Simulation summary

1. bare (100) face of MgO, intact adsorbed ZrCp(NMe2)3, at a coverage of 0.71/nm²: r2SCAN on r2SCAN+rVV10 geometries (remark: a bond of the surface opens) adsorbate-induced vacuum level shift relative to the adsorbate-free surface 0.01 eV
2. α-Al2O3 (R-3c), C on O's site next to C on O's site, charge -2: r²SCAN (remark: such values missed their lab check, which had only other elements) initial-state Al 2p core-level shift ΔE$_B$ with respect to the perfect crystal for the atom at 3.1 Å from the defect centre -0.66 eV
3. the gas-phase reaction MoH2Cp2 + Si(OH)(OSiH3)3 → MoH(OSi(OSiH3)3)Cp2 + H2, second reactant: a molecular model of a lone silanol; surface modeled: silica: transition-state theory with Eckart tunneling on ωB97M-V//ωB97X-D3(BJ) (remark: not checked against measurements) log10 of the ratio of reaction rate to collision rate at 100 °C in the high-pressure limit -27.5, log10 of the ratio of reaction rate to collision rate at 200 °C in the high-pressure limit -23.1, log10 of the ratio of reaction rate to collision rate at 300 °C in the high-pressure limit -20.3, log10 of the ratio of reaction rate to collision rate at 400 °C in the high-pressure limit -18.2
4. amorphous oxide with a metal composition of In:Ga:Zn = 3:1:1, Ga atom (bonded to 4 O at 1.81 to 1.95 Å), undefected host, quenched structure no. 4: r²SCAN (remark: such values missed their lab check; a learned potential made the glass) ⁷¹Ga quadrupolar coupling constant C_Q 33.3 MHz, EFG asymmetry parameter η 0.47
5. gas-phase DEA reaction GeCl$_2$Br$_2$ + e⁻ → GeCl$_2$Br + Br⁻: B2GP-PLYP-D3(BJ)//ωB97X-D3(BJ) (remark: not checked against measurements) thermochemical threshold E$_{th}$(0 K) -0.09 eV
6. (di-sec-butylamino)silane adsorbed on α-cristobalite SiO2(101) with 4.9 single silanols per nm², coverage 0.61 per nm², intact: ωB97M-V//r2SCAN+rVV10 (remark: the same calculation in r2SCAN+rVV10 missed its lab check) adsorption energy (negative if bound) -0.79 eV
7. hydroxylated bixbyite In2O3(111), with 3.4 bridging OH per nm², loss peak (mostly the O-H stretch of OH bonded to two In) in the infrared difference spectrum (after less before, reacting groups only, field normal to the surface, 20 cm-1 line width) of the step O-H* + MoO2Cl2 → O-MoO2Cl* + HCl, 1.8 nm² cell: r2SCAN+rVV10 (remark: such values missed their lab check in r2SCAN+rVV10; the product may have lower forms) harmonic frequency 3804 1/cm
8. the reaction CH3OH* → CH3O* + H* on Mo(321): optB88-vdW//rev-vdW-DF2 (remark: the same calculation in rev-vdW-DF2 missed its lab check) reaction barrier measured from the adsorbed reactant 0.32 eV, apparent activation barrier, referenced to the gas-phase reactant -0.73 eV
9. titanium nitride (TiN) (Fm$\bar{3}$m), (153) surface plane, unreconstructed, vicinal to N-ended (111), second lowest-energy edge termination in PBEsol at midway chemical potentials, whose least coordinated atom is N with 2 neighbours, stoichiometric: GGA-PBEsol (remark: not checked against measurements) vacuum work function 5.91 eV [experiment: TiN (Fm-3m): work function = 4.7 eV]
10. intermetallic Mo$_3$Al (Pm$\bar{3}$n), Cl trapped at a vacancy of Al: RPBE on rescaled r2SCAN geometries (remark: not checked against measurements) base-10 logarithm of the number of vacancies per host atom needed to bind half of the chlorine atoms at 100 °C -73.0, base-10 logarithm of the number of vacancies per host atom needed to bind half of the chlorine atoms at 400 °C -41.4, base-10 logarithm of the number of vacancies per host atom needed to bind half of the chlorine atoms at 800 °C -26.8
11. molybdenite (MoS$_2$) (P6$_3$/mmc), H$_{\mathrm{i}}$-H$_{\mathrm{i}}$ complex, 2H polytype, at the measured lattice, charge 0, Ci symmetry, local vibrational mode: the highest of 4, mainly a stretch of H-H: HSE harmonic vibrational frequency 4162 1/cm
12. H2O2 adsorbed on bare Ti(0001), coverage 0.84 per nm², reacted: split into 2 × OH (on Ti), 1 O-O bond opened: r2SCAN+rVV10 (remark: this method missed its lab check; the slab's magnetism is unchecked; the slab's magnetism is probably much exaggerated) reactive adsorption energy from the gas (negative if exothermic) -9.09 eV
13. tantalum silicide (TaSi$_2$) (P6$_2$22), Mo$_{\mathrm{Ta}}$ defect: RPBE on r2SCAN geometries (remark: not checked against measurements) heat of solution of molybdenum (references: bulk Mo and bulk Ta) 0.17 eV
14. Cu (Fm-3m), Be on Cu's site at the extrinsic stacking fault on (111): PBEsol on r2SCAN geometries (remark: not checked against measurements) ΔE$_{seg}$ (site adjacent to the fault plane, nearest position, negative = segregation favored) -0.016 eV, E$_{seg}$ at the most stable site near the fault, negative for binding -0.036 eV
15. Si0.5Ge0.5(100)-(2×1), with one H on each dimer atom, etch step (*Ge)2(*SiH)GeH + H2O(g) → (*Ge)2GeH(OH) + *SiH2 (H2O breaking the Ge-Si dimer bond), 1.22 nm² cell: transition-state theory on r2SCAN+rVV10 (remark: this method missed its lab check on barriers; one random arrangement of the alloy) log10 of the pseudo-first-order rate constant in s⁻¹ per free site, from the gas at 1 Torr and 25 °C -19.4, log10 of the pseudo-first-order rate constant in s⁻¹ per free site, from the gas at 1 Torr and 250 °C -9.8, log10 of the pseudo-first-order rate constant in s⁻¹ per free site, from the gas at 1 Torr and 600 °C -4.6, log10 of the rate constant (s⁻¹) from the adsorbed state at 25 °C -13.8, log10 of the rate constant (s⁻¹) from the adsorbed state at 250 °C -2.8
16. Cl/InP(110) with 4.1 Cl atoms nm⁻² adsorbed on the originally clean surface, reaction 1/2 Cl2(g) → Cl(surface), simulation cell with a 1.47 nm² cross-section parallel to the surface: rev-vdW-DF2//r2SCAN+rVV10 (remark: r2SCAN+rVV10 missed its lab check on metals; a rebuilt layer, which a real surface needn't reach) cumulative average reaction energy up to this coverage, starting from zero -1.85 eV, coverage-averaged reaction energy, 2.7 nm⁻² → this coverage -2.10 eV
17. 4H-SiC, Mn$_{\mathrm{Si}}$ defect, 4H polytype, charge +1, spin 1, on the hexagonal site of Si, about C3v symmetry, nucleus: C with 4 Si at 1.88 to 1.89 Å, 3.62 Å from the atom with the most spin, mean of 3 alike: DD-PBE0 on HSE06 geometries (remark: may be spin-contaminated) ¹³C Fermi contact term a 0.46 MHz, b(¹³C) (where A∥ = a + 2b) 0.56 MHz, N↑ − N↓ in the atom's Voronoi cell 0.000 electrons
18. 2nd TS for Hf-O cleavage with HF$_2$⁻(aq) as the etching species and the Hf(OH)$_3$-OHf(OH)$_3$ cluster standing in for HfO$_2$, no further explicit waters, etchant at 1 mol/L, a path on which the metal first binds the new group; at this point: Hf-F forms: ωB97M-V/SMD//B3LYP-D4 Hf(central)–O(leaving) Wiberg index 0.87, IAO net charge q(Hf) of the central atom 1.78 e, leaving O atom charge (IAO) -0.86 e, Hf-F Wiberg bond order (forming bond) 0.09
19. random bcc Mo0.5Ti0.5 alloy: r²SCAN (remark: this method probably overstates the magnetism) lattice parameter a 3.176 Å, mean first-neighbor Mo-Mo distance 2.714 Å, mean Mo-Ti bond length 2.739 Å, mean first-neighbor Ti-Ti distance 2.827 Å
20. the CsCl-type RhAl(110) / Si-terminated fluorite NiSi2(111) junction, listed from the bottom up, strained by up to 1.4%, each crystal's close-packed rows turned from the last one's by 9°: r2SCAN + Landauer transport (remark: this method missed its lab check on sharp joins of pure metals; an idealized interface) AR 4.41 fΩ m², average reflection probability for electrons incident from the lower RhAl 62.8 %, mean reflection probability, electrons incident from upper NiSi$_2$ 73.0 %, area-normalised Landauer conductance, G/A 0.1541 ×10¹⁵ S/m²
21. the reaction Ta((CH3)3CNH)(NH)* → Ta((CH3)3CNH)N* + H* on N-terminated ε-TaN(10-11): rev-vdW-DF2 N-H separation at the saddle point for the dissociating bond 1.30 Å, ν$_{imag}$ of the transition state (magnitude, slab frozen) 1262 1/cm, net adsorbate charge at the transition state from Bader analysis 0.23 e, ZPE difference between transition state and initial state -0.14 eV
22. hydroxylated m-HfO$_2$($\bar{1}$11) with terminal and bridging OH coverages of 2.3 and 2.3 nm⁻², surface Hf atom (bonded to 6 O, and to N of the adsorbate; 1.7 Å below the adsorbate-free surface's top heavy atom) beside the adsorbed product of the step O-H* + O-Hf(NEtMe)3* → (O)2Hf(NEtMe)2* + HNEtMe (earlier: Hf(NEtMe)4 binds at O-H and loses NEtMe as HNEtMe), at a coverage of 0.76/nm²: r2SCAN ΔSCF on r2SCAN+rVV10 geometries (remark: its lab check passed, but had no case like this; its calibration, in a metal, may not carry over; the product may have lower forms; less sure for a transition metal in a compound) Hf 4f7/2 binding energy (referenced to the vacuum level of the adsorbate-free surface, calibrated to one measured line) 21.34 eV
23. the gas-phase dissociation IrO2I2⁻ → IrOI2⁻ + O: ωB97M-V//ωB97X-D3(BJ) (remark: not checked against measurements; unsure, as CCSD(T) disagrees) energy of dissociation at 0 K 4.27 eV
24. CsCl-type PdBe, relaxed using the r2SCAN functional: HSE06 + Boltzmann transport with a constant mean free path (remark: the same calculation in r2SCAN missed its lab check; the lattice has imaginary phonons at 295 K in one or more functionals; the mean Hall coefficient's sign depends on the scattering that is assumed) ordinary Hall effect (OHE) coefficient at 295 K (weak field, negative for electrons) -1.04 ×10⁻¹⁰ m³/C
25. thermal ALD of Ni2Si on Ni-terminated δ-Ni2Si(100) (axes b < a < c) from Ni(CH2CHCH2)2, then SiH3CH3, doses: 10 Pa for 2 s then 100 Pa for 10 s, with 5 s purges: a mean-field microkinetic model on optB88-vdW//rev-vdW-DF2 (worse than guessing on published processes) (remark: this model missed its lab check; growth from the precursor alone may be false; the precursor already loosens a ligand as it lands; the model has no sink for the precursor's carbon, so any that stays limits growth; saturation is unsure, as dense layers rebuild the surface; self-limited growth, off the film's composition, with solid C favoured; growth that counts as self-limited may still rise with the dose) net per-cycle Ni growth at 200 °C 15 atoms/nm², net per-cycle Si growth at 200 °C 30 atoms/nm²
26. metal-insulator-metal structure with W(110) electrodes and an amorphous HfO$_2$ dielectric, model's only Hf atom bonded to five O in the amorphous HfO2 in a stack: PBEsol on r2SCAN geometries (remark: atoms' shifts narrowly missed their lab check; one small model of the interface; the stack has a lower, rebuilt form; the shift's zero is unsure by a few tenths of an eV; the frozen core made Hf's shifts 21% too large in test molecules) initial-state Hf 4f binding-energy shift (relative to the mean line 3 to 5.5 Å from the metal in the amorphous HfO2) -0.23 eV
27. gaseous FeCl(CO)4, name: tetracarbonylchloroiron: binary-encounter-Bethe (BEB) theory on Hartree-Fock orbitals with an ωB97M-V threshold (remark: not checked against measurements; Hartree-Fock's electronic state may differ from DFT's) maximum total ionisation cross section by electron impact 15.2 Å², electron ionization (EI) cross-section peak energy 97 eV
28. YCu2Si2 (I4/mmm): r2SCAN + Boltzmann transport (remark: this method missed its lab check) ρ$_{ph}$ along the a axis at 673 K 24.3 micro-ohm cm, phonon-limited electrical resistivity along c at 673 K 24.0 micro-ohm cm, average electrical resistivity over crystal directions at 673 K, phonon scattering only 24.2 micro-ohm cm
29. polar orthorhombic (Pca21) Hf$_{0.5}$Zr$_{0.5}$O$_2$ with Lu on 12.5% of the cation sites and Nb on 12.5% of the cation sites, fully relaxed Hf$_{12}$Zr$_{12}$Lu$_4$Nb$_4$O$_{64}$ supercell, one special quasi-random structure: DFT-LDA (remark: not checked against measurements) lattice parameter a 5.199 Å, lattice parameter b 4.997 Å, c lattice parameter 5.019 Å
30. aq. reaction producing Si(OH)(CH$_3$)(OSiH$_3$)$_2$ + SiH$_3$(OH) from Si(CH$_3$)(OSiH$_3$)$_3$ + H$_2$O, purely implicit solvation in pure water, undissociated molecules at 1 M: PBE0-D3(BJ)/SMD//B3LYP-D4 (remark: checked against only a few measurements) reaction free energy at 25 °C 6.6 kJ mol⁻¹
31. amorphous In-Ga-Zn oxide (In:Ga:Zn = 1:1:4), Ga atom (bonded to 5 O; 3.16 Å from the defect) at interstitial H (charge +1; as a hydroxyl; nearest metals Zn at 2.3 Å, Zn at 2.4 Å, Zn at 2.4 Å, In at 2.5 Å and Zn at 2.6 Å): r²SCAN (remark: not checked against measurements; a learned potential made the glass; includes a lasting rearrangement of the glass; without the cell's charged background, about 0.2 eV higher per unit of positive charge; with the core hole its sign may differ) initial-state Ga 1s binding energy relative to the average for gallium in the defect-free film -0.03 eV, initial-state gallium 1s core-electron binding energy minus that of the same atom without the defect 0.00 eV
32. greenockite (CdS), C$_{\mathrm{i}}$ defect, chemical potentials referenced to the elemental phases: rev-vdW-DF2 with HSE06 band edges (remark: a lower state may be missing; not checked against measurements) defect formation energy with E$_F$ halfway between the VBM and CBM 4.62 eV, energetically most favorable charge state, Fermi level halfway between VBM and CBM 1 e